Computed values

- δ-Al3Ni2 (P-3m1), (0001) surface, 4.9 Å film: GGA-PBEsol workfunction 4.42 eV
- Mg5S3Se2 (Cm), (010) surface, 4.1 Å film: r²SCAN electron affinity χ 2.96 eV